DFT-PBE predicts that a substitutional Ga impurity at the Zn site in rhombohedral ordered Mg0.5Zn0.5SnO3 (No. 146) (1/4 substitution) has a lattice constant a of 5.364 Å, a lattice constant c of 14.29 Å, a mean distance from the doped site to its 3 nearest neighbours of 2.004 Å and a change in volume per atom of 0.471 %. DFT-PBE gives monoclinic Pt2Ni3 (No. 12) a lattice constant a of 8.642 Å, a lattice constant b of 2.691 Å, a lattice constant c of 6.455 Å, a density of 14.48 g/cm³, a mean distance to the nearest neighbour of 2.581 Å and a β of the conventional cell of 120.1 °. DFT-PBE predicts that orthorhombic Mo3Fe3Ge2 (No. 47) has a lattice constant a of 3.339 Å, a lattice constant b of 4.074 Å, a lattice constant c of 8.154 Å, a density of 8.991 g/cm³, a mean distance to the nearest neighbour of 2.618 Å and a mean distance from Mo to its 12 nearest neighbours of 2.721 Å. PBE+D3(BJ) gives a substitutional Ga impurity at the Sn site in monoclinic TiSnSe4 (No. 10) (1/4 substitution) a lattice constant a of 5.760 Å, a lattice constant b of 3.625 Å, a lattice constant c of 6.542 Å, a mean distance from the doped site to its 6 nearest neighbours of 2.610 Å and a change in volume per atom of -2.033 %. DFT-PBE predicts that tetragonal CrS2 (No. 122) has a lattice constant a of 5.491 Å, a lattice constant c of 9.748 Å, a density of 2.624 g/cm³, a mean distance to the nearest neighbour of 2.180 Å and a shortest distance between two atoms of 2.180 Å. DFT-PBEsol gives orthorhombic ordered Mg0.5Zn0.5O (No. 26) a lattice constant a of 3.273 Å, a lattice constant b of 5.614 Å, a lattice constant c of 5.161 Å, a density of 4.261 g/cm³, a mean distance to the nearest neighbour of 1.969 Å and a shortest distance between two atoms of 1.965 Å. DFT-PBE gives tetragonal ordered Ti0.5Zr0.5SiO4 (No. 82) a lattice constant a of 4.683 Å, a lattice constant c of 10.51 Å, a density of 4.660 g/cm³, a mean distance to the nearest neighbour of 1.734 Å and a mean distance from Ti to its 8 nearest neighbours of 2.142 Å. DFT-PBE gives tetragonal Hf2Ni2Al (No. 127) a lattice constant a of 6.984 Å, a lattice constant c of 3.299 Å, a density of 10.35 g/cm³, a mean distance to the nearest neighbour of 2.594 Å and a shortest distance between two atoms of 2.521 Å. DFT-PBEsol predicts that rhombohedral YInGa2O6 (No. 146) has a lattice constant a of 5.348 Å, a lattice constant c of 14.02 Å, a density of 6.303 g/cm³, a mean distance to the nearest neighbour of 2.037 Å and a mean distance from Ga to its 6 nearest neighbours of 2.036 Å. DFT-PBEsol predicts that a substitutional O impurity at the N site (site 1 of 2) in orthorhombic Hf4CN3 (No. 65) (1/12 substitution) has a lattice constant a of 6.394 Å, a lattice constant b of 9.047 Å, a lattice constant c of 3.198 Å, a mean distance from the doped site to its 6 nearest neighbours of 2.328 Å and a change in volume per atom of 0.119 %. DFT-r2SCAN gives a substitutional Co impurity at the Ni site (9-fold site) in hexagonal Ni2Al5 (No. 194) (1/8 substitution) a lattice constant a of 7.744 Å, a lattice constant c of 7.433 Å, a mean distance from the doped site to its 9 nearest neighbours of 2.418 Å and a change in volume per atom of -0.326 %. DFT-PBEsol predicts that Ga2PAs (R3m) has a lattice constant a of 3.925 Å and a lattice constant c of 38.43 Å. PBE+D3(BJ) gives a substitutional Nb impurity at the Ta site in hexagonal TaMoS4 (No. 187) (1/4 substitution) a lattice constant a of 3.226 Å, a lattice constant c of 12.00 Å, a mean distance from the doped site to its 6 nearest neighbours of 2.454 Å and a change in volume per atom of -0.130 %. DFT-PBEsol gives rhombohedral Fe4Co (No. 166) (remark: doubtful) a lattice constant a of 2.405 Å, a lattice constant c of 29.48 Å, a density of 9.524 g/cm³, a mean distance to the nearest neighbour of 2.389 Å and a shortest distance between two atoms of 2.385 Å. DFT-PBEsol predicts that Al substituting for Cd in wurtzite CdTe (P63mc) (25% Al) has a lattice constant a of 4.657 Å, a lattice constant c of 7.144 Å, a mean distance from the doped site to its 4 nearest neighbours of 2.728 Å and a change in volume per atom of -2.011 %. rev-vdW-DF2 gives a substitutional W impurity at the Mo site in 2H-MoTe2 (No. 194) (+1% (0001) epitaxial strain, dopant fraction 1/8) a lattice constant a of 3.570 Å, a lattice constant c of 13.99 Å, a mean distance from the doped site to its 6 nearest neighbours of 2.741 Å and a change in volume per atom of 0.020 %.